Simulation summary

Crystal & Symmetry & Case & Theory & Result & experiment \\
\hline
BaPbZr$_{2}$O$_{6}$ & Pmm2, #25 & ε$_{biax}$ = +3% in the (001) plane & vdW-DF & cell volume per atom 16.2 Å³ per atom & - \\
TaWC & P3m1 & - & r²SCAN & cell volume per atom 13.1 Å³ per atom & - \\
Pb$_{2}$MnHgO$_{4}$ & P4/mmm, #123 & at p = 5 GPa & PBE & max. atomic spin moment m$_{s}$ 2.527 μB & - \\
LaAlO$_{3}$ & Imma, #74 & - & r²SCAN & cell length a 5.355 angstrom; cell length b 7.565 angstrom; unit cell dimension c 5.370 angstrom; ρ$_{calc}$ 6.530 g/cc; avg. NN distance r$_{NN}$ 2.020 angstrom & LaAlO3 (perovskite, R-3c): density = 6.532 g/cm³ (from unit-cell volume) \\